Computed values

PBE run on Nb2YLaO8 (C2) (remark: doubtful) finished: mean electron effective mass = 1.48 electron masses
revPBE run on zinc blende GaP, (110) plane strained biaxially by -1% finished: mean electron effective mass = 0.35 electron masses [observed: unstrained GaP (zincblende, F-43m): electron mass 0.35 m_e]
rVV10 run on GaAsP2S6 (R3) finished: mean electron effective mass = 1.26 electron masses
r²SCAN run on K2TeCl6 (P21/c) finished: mean electron effective mass = 1.08 electron masses
LDA run on ordered W0.25Mo0.75S0.75Te1.25 (Pm), P = 1 GPa (remark: doubtful) finished: mean electron effective mass = 0.58 electron masses
LDA run on Ga6TeSe2S3, two-dimensional crystal, uniaxial strain ε_xx = +1.6%, x ∥ shortest lattice vector finished: mean electron effective mass = 0.17 electron masses
PBEsol run on OsSbSe (P21/c), +0.8% biaxial strain in the (001) plane finished: mean electron effective mass = 0.60 electron masses
r²SCAN run on Na2SO4 (Cmcm) finished: mean electron effective mass = 0.52 electron masses
PBEsol run on ordered H2Mg0.5Cd0.5O2, two-dimensional crystal finished: mean electron effective mass = 0.53 electron masses
PBE run on PbZrBa2O6 (Fm-3m) finished: mean electron effective mass = 0.37 electron masses
GFN1-xTB (tight binding) run on rhombohedral WS2, (0001) plane strained biaxially by -2.4% finished: mean electron effective mass = 0.66 electron masses
PBEsol run on ZrO2 (Pbcn) finished: mean electron effective mass = 0.96 electron masses